{"formula": "Ni2PdSi4", "sg": "R-3m, rhombohedral", "xc": "SevenNet-l3i5 (machine-learned potential)", "Hill-averaged shear modulus G_H [GPa]": 26.65, "E_VRH [GPa]": 75.58, "C11 [GPa]": 175.8, "C12 [GPa]": 147.9, "C13 [GPa]": 123.3, "C33 [GPa]": 246.6}